Simulation summary

Task: estimate the r²SCAN result for Ge7Se6Te (C2/m, monoclinic) (at 3 GPa) (remark: doubtful).
Answer: min. Se–1NN distance 2.736 Å and longest Se–neighbour distance in the first coordination sphere 2.832 Å

Q: What does PBEsol give for Ga6Se7 (P2_1/m, monoclinic) (+1.5% biaxial strain in the (001) plane) (remark: doubtful)?
A: The min. Se–1NN distance is 2.471 Å.

Q: What does PBE+D3(BJ) give for MoWSe2Te2 (P2_1/m, monoclinic)?
A: The min. Se–1NN distance is 2.516 Å and the longest Se–neighbour distance in the first coordination sphere is 2.669 Å.

Task: estimate the LDA result for Cr2FeSe4 (C2/m, monoclinic).
Answer: min. Se–1NN distance 2.324 Å and longest Se–neighbour distance in the first coordination sphere 2.529 Å

Q: What does rev-vdW-DF2 give for Ge8SSe7 (Cm, monoclinic)?
A: The min. Se–1NN distance is 2.577 Å and the longest Se–neighbour distance in the first coordination sphere is 2.626 Å.

Task: estimate the PBE+D3(BJ) result for In2SeS (Pm).
Answer: min. Se–1NN distance 2.649 Å and longest Se–neighbour distance in the first coordination sphere 2.656 Å

Task: estimate the PBEsol result for HgZn3Se4 (Pm, monoclinic).
Answer: min. Se–1NN distance 2.414 Å and longest Se–neighbour distance in the first coordination sphere 2.627 Å

Task: estimate the PBEsol result for HgCd5S3Se3 (Cm, monoclinic).
Answer: min. Se–1NN distance 2.612 Å and longest Se–neighbour distance in the first coordination sphere 2.645 Å

Task: estimate the r²SCAN result for Sn4Ge4SeTe7 (Cm).
Answer: min. Se–1NN distance 2.571 Å and longest Se–neighbour distance in the first coordination sphere 3.334 Å

Q: What does PBE give for Ta2ScLuSe8 (Cm, monoclinic)?
A: The min. Se–1NN distance is 2.344 Å and the longest Se–neighbour distance in the first coordination sphere is 2.881 Å.

Task: estimate the PBEsol result for TeSe5 (C2, monoclinic).
Answer: min. Se–1NN distance 2.437 Å and longest Se–neighbour distance in the first coordination sphere 2.661 Å

Q: What does PBE+D3(BJ) give for PtZrSe4 (P2/m, monoclinic)?
A: The min. Se–1NN distance is 2.551 Å and the longest Se–neighbour distance in the first coordination sphere is 2.686 Å.

Q: What does PBE give for GaCuSSe (Cc, monoclinic)?
A: The min. Se–1NN distance is 2.452 Å and the longest Se–neighbour distance in the first coordination sphere is 2.462 Å.

Q: What does r²SCAN give for Cd5S4Se (Cm, monoclinic)?
A: The min. Se–1NN distance is 2.638 Å and the longest Se–neighbour distance in the first coordination sphere is 2.651 Å.

Task: estimate the PBE+D3(BJ) result for SnTaSe4 (P2/m, monoclinic).
Answer: min. Se–1NN distance 2.585 Å and longest Se–neighbour distance in the first coordination sphere 2.798 Å

Task: estimate the PBE+D3(BJ) result for SnSSe (P2/m).
Answer: min. Se–1NN distance 2.704 Å and longest Se–neighbour distance in the first coordination sphere 2.708 Å

Task: estimate the PBE+D3(BJ) result for P4S3Se3 (Cm, monoclinic).
Answer: min. Se–1NN distance 2.320 Å and longest Se–neighbour distance in the first coordination sphere 2.581 Å

Task: estimate the PBEsol result for SnPb5S4Se2 (P1, triclinic) (+1% biaxial strain in the (001) plane) (remark: doubtful: the k-mesh, or the interpolation on it, may be too coarse).
Answer: min. Se–1NN distance 2.989 Å and longest Se–neighbour distance in the first coordination sphere 3.116 Å

Task: estimate the PBEsol result for Zn3PbSe2Te2 (Cm, monoclinic).
Answer: min. Se–1NN distance 2.432 Å and longest Se–neighbour distance in the first coordination sphere 2.465 Å

Q: What does PBEsol give for V2GaAlSe8 (C2, monoclinic)?
A: The min. Se–1NN distance is 2.276 Å and the longest Se–neighbour distance in the first coordination sphere is 2.427 Å.

Task: estimate the PBEsol result for FePdAs2Se2 (P21).
Answer: min. Se–1NN distance 2.324 Å and longest Se–neighbour distance in the first coordination sphere 2.584 Å

Task: estimate the PBE+D3(BJ) result for Sn4S5Se3 (Cm, monoclinic).
Answer: min. Se–1NN distance 2.697 Å and longest Se–neighbour distance in the first coordination sphere 2.705 Å

Task: estimate the PBE+D3(BJ) result for Sn2SSe3 (P2/m).
Answer: min. Se–1NN distance 2.713 Å and longest Se–neighbour distance in the first coordination sphere 2.722 Å

Q: What does rev-vdW-DF2 give for PbSeO3 (P21/m)?
A: The min. Se–1NN distance is 1.720 Å and the longest Se–neighbour distance in the first coordination sphere is 1.743 Å.

Task: estimate the PBE+D3(BJ) result for PtHfSe4 (P2/m, monoclinic).
Answer: min. Se–1NN distance 2.545 Å and longest Se–neighbour distance in the first coordination sphere 2.669 Å

Q: What does PBE+D3(BJ) give for Mo4S6SeTe (Pm, monoclinic)?
A: The min. Se–1NN distance is 2.521 Å and the longest Se–neighbour distance in the first coordination sphere is 2.523 Å.

Task: estimate the PBE+D3(BJ) result for Bi2Sb2Se3STe2 (Pm, monoclinic).
Answer: min. Se–1NN distance 2.816 Å and longest Se–neighbour distance in the first coordination sphere 2.885 Å

Task: estimate the r²SCAN result for HgSnSeTe (Pmm2, orthorhombic) (+4.5% uniaxial strain along [010]) (remark: doubtful).
Answer: min. Se–1NN distance 2.725 Å

Task: estimate the rev-vdW-DF2 result for Mo4SSe7 (Pm, monoclinic).
Answer: min. Se–1NN distance 2.534 Å and longest Se–neighbour distance in the first coordination sphere 2.548 Å

Task: estimate the rev-vdW-DF2 result for alpha-GeSe (-2.4% biaxial strain in the (100) plane) (remark: doubtful).
Answer: min. Se–1NN distance 2.588 Å and longest Se–neighbour distance in the first coordination sphere 2.594 Å

Q: What does PBE+D3(BJ) give for HfTaSe4 (P2/m, monoclinic)?
A: The min. Se–1NN distance is 2.603 Å and the longest Se–neighbour distance in the first coordination sphere is 2.656 Å.

Q: What does r2SCAN+D3(BJ) give for Mo4S3Se4Te (Cm, monoclinic)?
A: The min. Se–1NN distance is 2.517 Å and the longest Se–neighbour distance in the first coordination sphere is 2.532 Å.